Calculated properties

compound & symmetry & functional & per-atom electron population of the occupied Pd(4d) states & barycentre of the filled part of the Pd 4d band referenced to the Fermi energy [eV] & per-atom electron population of the occupied S(3p) states & barycentre of the filled part of the S 3p band referenced to the Fermi energy [eV] \\
\hline
palladium sulfide (PdS) & P4$_2$/mmc, No. 131 & r2SCAN & 8.9 & -2.63 & 4.5 & -3.74 \\